Calculated properties

1. Cd1 Ge2 Na2 Se6 in Cc, geometry from r2SCAN plus rVV10 nonlocal correlation: PBE0 calculated smallest direct band-gap energy E_g,dir 3.11 eV